Q: What does DFT-PBEsol give for La-doped wurtzite AlN with La on 8.33% of cation sites ((0001) epitaxial film, +1% biaxial strain, alloy modeled by one Al44La4N48 SQS) (remark: not checked against measurements)?
A: The open-circuit longitudinal sound velocity along the c axis is 9.29 km/s.

Q: What does r²SCAN+rVV10 give for wurtzite AlN:Sc with 33.3% cation substitution and Sc columns running along the c axis (Al32Sc16N48 supercell, cell shape and volume relaxed to zero stress)?
A: The open-circuit longitudinal sound velocity along the c axis is 9.07 km/s.

Task: estimate the DFT (r2SCAN) result for wurtzite GaN with Nd on 16.7% of the cation sites (stress-free, one quasi-random Ga40Nd8N48 cell) (remark: not checked against measurements).
Answer: open-circuit longitudinal sound velocity along the c axis 6.84 km/s

Task: estimate the DFT (r2SCAN) result for wurtzite GaN with Mg on 16.7% of the cation sites and Zr on 16.7% of the cation sites ((0001) film at 0% biaxial strain, one quasi-random Ga32Mg8Zr8N48 cell) (remark: not checked against measurements).
Answer: open-circuit longitudinal sound velocity along the c axis 7.07 km/s